Calculated properties

- Ga adatom on a freestanding 2H-WSe2 monolayer: rev-vdW-DF2 (remark: not checked against measurements) binding energy of the free neutral atom to the sheet (positive if bound) 1.00 eV